Computed values

Formula & Space group & Case & Theory & Remark & Result \\
\hline
Zr$_{4}$CoPd (1 0 1) surface & P4/mcc & slab thickness = 8.3 Å & r²SCAN+rVV10 & - & computed bandgap 0.0 eV \\
PtPdSe$_{2}$S$_{2}$ & C2/m & - & LDA & doubtful: it includes the strain energy of another functional's geometry & ΔH$_{f}$ -0.4 eV atom⁻¹ \\
RaMn$_{2}$Bi$_{2}$ & I4/mmm & neutral bismuth-on-manganese antisite, 25-site supercell & r2SCAN & - & density of electronic states g(E) within roughly 0.4 eV on either side of the Fermi level 0.215 states/eV per atom; electron spin polarization in an energy window around E$_{F}$ -43.41 %; M$_{tot}$ per cell 4.004 μB; highest spin moment of any atom 4.096 μB \\
NiRhF$_{6}$ (11$\bar{2}$0) surface & P312 & slab thickness = 9.5 Å & MACE-MPA-0 (machine-learned potential) & - & surface energy 0.8 J/m² \\